[r2SCAN meta-GGA] Ni16Zr6Si7 [Fm-3m]: cell volume per atom = 12.7 Å3/atom